[r²SCAN] SbSO₄Cl (No. 9), element: Sb: site-to-site spread in ¹²¹Sb Mössbauer isomer shift (max − min) = 0.00 mm/s, ¹²¹Sb quadrupole coupling constant = 16.05 mm/s